According to transition-state theory on ωB97M-V//r2SCAN+rVV10, the reaction [C4H12NSi]* + Ru(chd)(CO)3 → [C4H12NSi]Ru(chd)(CO)2* + CO (Ru(chd)(CO)3 = tricarbonyl(1,3-cyclohexadiene)ruthenium) at a full inhibitor layer of bis(dimethylamino)dimethylsilane (bound by SiMe2(NMe2)2 + H* → SiC4H12N* + C2H7N; 0.7 per nm²) on SiOCH model surface of methylated a-SiO2 (2.8 Si-CH3/nm², 1.4 OH/nm²) (1.45 nm² supercell, gas pressure 10 Pa) (remark: not checked against measurements; an unconfirmed saddle; one patch of a glass that a learned potential made; the slab may have a lower form; with estimated vibrations) has an Arrhenius activation energy referenced to the adsorbed state at 250 °C of 1.78 eV, a log10 of the surface reaction rate constant relative to the adsorbed state, k in s⁻¹, T = 250 °C of -4.5, a log10 of the reverse rate constant in s⁻¹ at 250 °C of 4.8 and a base-10 logarithm of the reactive sticking coefficient, 250 °C of -16.9.
According to transition-state theory on HSE06-D3(BJ)//r2SCAN+rVV10, the reaction N-H* + HfCl4 → N-HfCl3* + HCl at a full inhibitor layer of CF3COOH (bound by CF3COOH + NH2* → C2O2F3* + NH3; 3.4 per nm²), less one molecule per cell, on amorphous Si3N4 film surface with NH2 and NH site densities of 4.3 and 4.3 nm⁻², respectively (1.16 nm² supercell, gas pressure 10 Pa) (remark: not checked against measurements; its edge-sharing tetrahedra may be unusually reactive; one patch of a glass that a learned potential made; the slab has a lower form; with estimated vibrations) has an Arrhenius activation energy referenced to the adsorbed state at 250 °C of 0.95 eV, a log10 of the surface reaction rate constant relative to the adsorbed state, k in s⁻¹, T = 250 °C of 4.0, a log10 of the reverse rate constant in s⁻¹ at 250 °C of 10.7 and a base-10 logarithm of the reactive sticking coefficient, 250 °C of -3.8.